First-principles data

Zr3TiIn (Cmcm)
functional: DFT (r2SCAN)
shear modulus G: 41.4 GPa
E: 109 GPa
Poisson's ratio σ: 0.32
density: 6.69 g/cm3
bulk modulus of elasticity: 99.3 GPa
universal anisotropy: 1.4

BaCr2PaO8 (P-1)
functional: r2SCAN+U
Ba 5p orbital occupancy per atom: 5.9
band center ε_5p − E_VBM of occupied Ba states: -12.23 eV
Cr 3d orbital occupancy per atom: 3.9
band center ε_3d − E_VBM of occupied Cr states: -4.32 eV
Pa 6d orbital occupancy per atom: 1.6
band center ε_6d − E_VBM of occupied Pa states: -4.85 eV

BaV2F12 (C2)
functional: r2SCAN+rVV10
B_0: 22 GPa

CoRhIrPt (P4mm)
functional: DFT (r2SCAN)
E_form: -0.03 eV/atom

RaMg2H6 (P4/mmm)
functional: DFT (r2SCAN)
E above hull: 53 meV/atom
cohesive energy: 2.45 eV/atom
density: 3.57 g/cm3
formation energy per atom including spin-orbit coupling: -0.350 eV/atom

CrMn2Ru5 (Cm)
functional: DFT (r2SCAN)
remark: metallic, and in good metals electrons carry most of the heat
bulk-to-shear modulus ratio: 1.89
longitudinal sound velocity: 5.85 km/s
sound velocity v_T (shear mode): 3.26 km/s
mean sound velocity v_m: 3.63 km/s
Debye temperature (Θ_D): 454 K
κ_min: 1.2 W/m-K

La3Si5 (Cmcm)
functional: DFT (r2SCAN)
unscreened Drude plasma energy: 2.91 eV
minimum principal-axis bare plasma energy ħω_p,min: 2.50 eV
position of the lowest plasmon resonance: 13.93 eV
solar absorptance of an opaque sample: 47 %
visible light transmission (VLT) through a 10 nm film: 27 %
width of the hyperbolic region: 0.00 eV

ReAl12 (Im-3)
functional: DFT (r2SCAN)
B_0: 105 GPa

C13H10N2O4 (Pc)
functional: r2SCAN+rVV10
theoretical band gap: 2.08 eV

Bi2O3 (P1)
functional: hybrid DFT (HSE06)
theoretical E_g^dir: 2.66 eV
theoretical electronic band gap E_g with SOC included: 2.33 eV
theoretical lowest direct energy gap with spin–orbit effects: 2.35 eV
measured: Bi2O3 (P21/c): band gap = 2.9 eV; Bi2O3 (β, tetragonal, P-421c): band gap = 2.58 eV

Cs2HgS2 (Pbam)
functional: r2SCAN+rVV10
c-axis hole mass m_h,c: 1.8 m₀
hole effective mass along a: 7.7 m₀
hole effective mass along the b axis: 29 m₀

NbCrSi4 (C2/m)
functional: DFT (r2SCAN)
imaginary part of the dielectric constant due to interband transitions at 0.5 eV: 20
imaginary part of the dielectric constant due to interband transitions at 0.75 eV: 16
imaginary part of the dielectric constant due to interband transitions at 1 eV: 14
imaginary part of the dielectric constant due to interband transitions at 1.25 eV: 13
imaginary part of the dielectric constant due to interband transitions at 1.5 eV: 14
imaginary part of the dielectric constant due to interband transitions at 2 eV: 16